crystal	case	functional	remark	result
hydroxylated wurtzite ZnO(0001) surface with 5.6 OH per nm² in bridge sites	O atom (bonded to H and C, and to Zn of the surface; donating an H bond to O) of intact adsorbed acetic acid, coverage 0.92 per nm²	r2SCAN ΔSCF on r2SCAN+rVV10 geometries	the slab has an unscreened polarization field; the slab's own field lowers the top's lines by roughly 0.2 eV against the substrate's; at best metastable, as a reacted form is lower; a bond of the surface opens	O 1s XPS binding energy referred to the vacuum level of the surface before adsorption and calibrated to a single measured peak 535.43 eV; O 1s relative binding energy (substrate line set to zero) 2.15 eV; initial-state O 1s chemical shift referenced to the substrate signal 0.93 eV
amorphous ZrO2 between TiN(001) electrodes with 5.2 more O per nm²	added O atom (bonded to 2 Ti at 1.99 to 2.00 Å and 2 Zr at 2.20 to 2.67 Å; 1.9 Å into the amorphous ZrO2 from the electrode's outer plane) at interstitial O (1.9 Å into the amorphous ZrO2 from the electrode's outer plane) in a stack	PBEsol ΔSCF on r2SCAN geometries	atoms' shifts narrowly missed their lab check; one small model of the interface; includes a wider rearrangement of the stack; the oxide's binding energies are probably too high	O 1s core-electron binding energy (CEBE) from the Fermi level, with one-line calibration to experiment 529.80 eV
low-cristobalite SiO2 (101) facet terminated by single silanols at 4.9/nm²	O atom (in C6H19BHfN3O2; bonded to B and Hf; accepting an H bond from O) of the adsorbed product of the step B-O-H* + Hf(NMe2)4 → B-O-Hf(NMe2)3* + HNMe2 (earlier: BCl3 binds at O-H and loses Cl as HCl, then H2O replaces the grafted group's Cl with OH, releasing HCl (twice)), coverage 0.61 per nm²	HSE06 ΔSCF on r2SCAN+rVV10 geometries	its lab check passed, but had no case like this; the product may have lower forms	O 1s XPS binding energy referred to the vacuum level of the surface before adsorption and calibrated to a single measured peak 536.83 eV; O 1s relative binding energy (substrate line set to zero) -1.13 eV
Mo(110), with half a layer of O in threefold hollows (2×1)	O atom (bonded to H and C; donating an H bond to O) of intact adsorbed tBuCOOH, coverage 0.89 per nm²	PBEsol ΔSCF on r2SCAN+rVV10 geometries	its lab check passed, but had no case like this	O 1s core-level binding energy (CLBE, Fermi-level reference, aligned to one measured peak) 533.17 eV